Calculated properties

At the PBE level, the $\mathrm{Cl_{B}}$ defect (next to 6 Cr and 3 Ti) in BCrTi in P$\bar{6}$2m, hexagonal (16.7% Cl doping) shows a density of states within about 0.4 eV of the Fermi level of 0.722 states/eV per atom, a spin polarisation near the Fermi level of -16.76 %, a net spin moment of the cell of 5.926 μB and a largest spin moment on one atom of 1.002 μB.
At the PBE level, HfN$_3$NbZr in C2, monoclinic shows a density of states within about 0.4 eV of the Fermi level of 0.343 states/eV per atom.
According to GFN1-xTB (tight binding), the $\mathrm{Si_{B}}$ defect (site 6 of 6) in AsB$_2$N in Pm, monoclinic (16.7% Si doping) has a density of states within about 0.4 eV of the Fermi level of 0.148 states/eV per atom.
According to PBE, the $\mathrm{Ge_{Al}}$ defect (5-fold site) in Al$_4$Sr in I4/mmm, tetragonal (2.78% Ge doping) has a density of states within about 0.4 eV of the Fermi level of 0.302 states/eV per atom.
According to LDA, Nb$_5$Ta$_3$ in Pmmm, orthorhombic has a density of states within about 0.4 eV of the Fermi level of 1.344 states/eV per atom.
At the MS2 level, the neutral $\mathrm{Ti_{Zr}}$ defect in N$_2$TiZr in R$\bar{3}$m, rhombohedral (periodic cell with 28 atoms) shows a density of states within about 0.4 eV of the Fermi level of 0.413 states/eV per atom.
At the PBE+D3(BJ) level, the neutral $\mathrm{S_{Sn}}$ defect in HfSSnTe$_3$ in Pm, monoclinic (periodic cell with 24 atoms) (remark: doubtful: the average over energy may be far from the value at the Fermi level itself, and can even change the other way) shows a density of states within about 0.4 eV of the Fermi level of 0.301 states/eV per atom.
At the LDA level, Al$_2$Ni$_3$Ti$_3$ in Pm, monoclinic shows a density of states within about 0.4 eV of the Fermi level of 0.922 states/eV per atom.